Within PBEsol, Ag3Sb (space group P63/mmc) is found to have a density of states within about 0.4 eV of the Fermi level of 0.269 states/eV per atom, a shear modulus (Hill average) of 21.06 GPa, a Young's modulus (Hill average) of 59.03 GPa, an elastic constant C11 of 120.8 GPa, an elastic constant C12 of 87.73 GPa and an elastic constant C13 of 86.15 GPa.
A neutral Bi antisite on the Pd site (BiPd) (site 5 of 5) in BiAuPd$_{14}$ (space group P4/mmm, no. 123) (simulation box of 32 atoms) was studied in PBEsol, where its density of states within about 0.4 eV of the Fermi level equals 1.177 states/eV per atom.
Within HSEsol, Sc$_{6}$GeSe$_{2}$S$_{3}$ (010) (space group C2/m, no. 12) (d$_{slab}$ = 16.8 Å) is found to have a density of states within about 0.2 eV of the Fermi level of 0.383 states/eV per atom.
PbTi$_{3}$ (space group Cmcm, no. 63) was studied in r²SCAN+rVV10, where its density of states within about 0.4 eV of the Fermi level equals 1.104 states/eV per atom.